Simulation summary

Calculations on In4GaP2As3 in #160 (+1% biaxial strain in the (11-20) plane) with MACE-MPA-0 (machine-learned potential) yield a volume of 28 Å³/atom.